Computed values

## ZnRh2Ba (#166), (10-10)-oriented surface, 7.7 Å thick film
DFT-HSE06 results
work function: 3.2 eV

## Cu2Al5, (101) film, about 8 Å thick, with Pt for the outermost Cu
DFT-HSE06 results
work function: 4.3 eV